When beta-arsenic tritelluride is calculated with HSE06 hybrid DFT, the computed energy gap is 0.5 eV. In experiments on As2Te3 (monoclinic, C2/m), the band gap is 1.0 eV (0 K).
We ran HSEsol on Ag₂SrSiTe₄ (I4̄2m) and found that its computed energy gap is 0.4 eV.